First-principles data

LDA gives anion-substituted WZ Zn0.67Mg0.33O ([S] = 2.08% of anions) (fully relaxed, single Zn32Mg16O47S SQS, single domain) (remark: the same calculation in r2SCAN+rVV10 missed its lab check) a piezoelectric modulus d33 of 15.0 pm/V, a piezoelectric modulus d31 of -7.0 pm/V, a piezoelectric modulus d15 of -11.7 pm/V and a d33,f piezo coefficient of a clamped thin film (c-axis direction) of 7.25 pm/V.

LDA gives polar orthorhombic (Pca21) Hf0.5Zr0.5O2 with Gd on 3.12% of the cation sites and F on 1.56% of the anion sites (stress-free, one Zr16Hf15GdO63F SQS, monodomain, 1 = long axis, 3 = polarization direction with fluorite as the nonpolar reference) (remark: not checked against measurements) a piezoelectric modulus d33 of -3.1 pm/V, a piezoelectric modulus d31 of -1.0 pm/V, a piezoelectric modulus d32 of -2.3 pm/V, a piezoelectric modulus d15 of -1.8 pm/V, a piezoelectric modulus d24 of 8.3 pm/V and a d33,f piezo coefficient of a clamped thin film (c-axis direction) of -4.24 pm/V.

LDA gives wurtzite ZnO with 2.08% uncompensated vacancies on the oxygen sublattice (relaxed lattice, Zn48O47 simulation cell, single ferroelectric domain) (remark: not checked against measurements; may be wrong, to judge by measurements) a piezoelectric modulus d33 of 11.1 pm/V, a piezoelectric modulus d31 of -5.6 pm/V, a piezoelectric modulus d15 of -13.0 pm/V and a d33,f piezo coefficient of a clamped thin film (c-axis direction) of 5.42 pm/V.

HSE06 predicts that (Mg, Ge)-codoped w-GaN with Mg on 4.17% and Ge on 4.17% of cation sites (fully relaxed, single Ga44Mg2Ge2N48 SQS, single domain) (remark: the same calculation in r2SCAN+rVV10 missed its lab check) has a piezoelectric modulus d33 of 2.7 pm/V, a piezoelectric modulus d31 of -1.4 pm/V, a piezoelectric modulus d15 of -3.0 pm/V and a d33,f piezo coefficient of a clamped thin film (c-axis direction) of 2.03 pm/V.

LDA predicts that polar orthorhombic (Pca21) ZrO2 with Nb on 12.5% of the cation sites and N on 6.25% of the anion sites (stress-free, one Zr28Nb4O60N4 SQS, monodomain, 1 = long axis, 3 = polarization direction with fluorite as the nonpolar reference) (remark: not checked against measurements) has a piezoelectric modulus d33 of -2.5 pm/V, a piezoelectric modulus d31 of -1.5 pm/V, a piezoelectric modulus d32 of -2.9 pm/V, a piezoelectric modulus d15 of -3.1 pm/V, a piezoelectric modulus d24 of 9.8 pm/V and a d33,f piezo coefficient of a clamped thin film (c-axis direction) of -4.08 pm/V.

HSE06 predicts that polar orthorhombic (Pca21) Hf0.5Zr0.5O2 with Sm on 6.25% of the cation sites and compensating vacancies on 1.56% of the O sites (stress-free, one quasi-random Hf15Zr15Sm2O63 cell, single domain, axis 1 the long one and 3 along the polarization as counted from fluorite) (remark: not checked against measurements) has a piezoelectric modulus d33 of -1.8 pm/V, a piezoelectric modulus d31 of -3.7 pm/V, a piezoelectric modulus d32 of -2.2 pm/V, a piezoelectric modulus d15 of -4.1 pm/V, a piezoelectric modulus d24 of 6.4 pm/V and a d33,f piezo coefficient of a clamped thin film (c-axis direction) of -3.48 pm/V.

HSE06 predicts that orthorhombic Pca2_1 Hf0.5Zr0.5O2 doped with Si on 3.12% of the cation sites, with uncompensated vacancies on 1.56% of the O sites (stress-free, one Zr16Hf15SiO63 SQS, monodomain, 1 = long axis, 3 = polarization direction with fluorite as the nonpolar reference) (remark: not checked against measurements) has a piezoelectric modulus d33 of -1.1 pm/V, a piezoelectric modulus d31 of -4.4 pm/V, a piezoelectric modulus d32 of -2.4 pm/V, a piezoelectric modulus d15 of -3.7 pm/V, a piezoelectric modulus d24 of 6.7 pm/V and a d33,f piezo coefficient of a clamped thin film (c-axis direction) of -2.92 pm/V.

r²SCAN+rVV10 gives Ti-substituted Pca2₁ HfO2, 3.12% of cation sites (stress-free, one Hf31TiO64 SQS, monodomain, 1 = long axis, 3 = polarization direction with fluorite as the nonpolar reference) (remark: not checked against measurements) a piezoelectric modulus d33 of -2.1 pm/V, a piezoelectric modulus d31 of -3.3 pm/V, a piezoelectric modulus d32 of -2.0 pm/V, a piezoelectric modulus d15 of -3.2 pm/V, a piezoelectric modulus d24 of 6.6 pm/V and a d33,f piezo coefficient of a clamped thin film (c-axis direction) of -3.65 pm/V.